Within TASK, an O vacancy with added Cl near the SiO2–Si3N4 interface (depth in a-Si3N4 = 0.2 Å, relative to interface 1) (remark: one site in one model; a metastable level in HSE06; the same calculation in HSE06 missed its lab check) is found to have an E(+1/0) − E_V, with E_V of amorphous Si3N4 of 2.01 eV.